Calculated properties

With RPBE on r2SCAN geometries, we obtain for substitutional Fe on the Si site (Fe_Si) in NbSi2 (niobium disilicide) (P6222) (chemical potentials bounded by the elemental phases or spontaneous vacancy formation, competing compounds not considered) (remark: not checked against measurements) a defect formation energy of dissolved Fe, Nb-rich chemical potentials, bulk Fe reference of 0.62 eV and a defect formation energy of dissolved Fe, Si-rich chemical potentials, bulk Fe reference of 1.41 eV.
With PBEsol on r2SCAN geometries, we obtain for an extra Ir atom in borophosphosilicate glass with three B and two P to 14 Si (charge 0, mean over cells' lowest sites) (remark: not checked against measurements; the glass is a bond-switching model) an E_sol vs. bulk Ir of 4.63 eV and a solution energy referenced to the isolated Ir atom of -3.74 eV.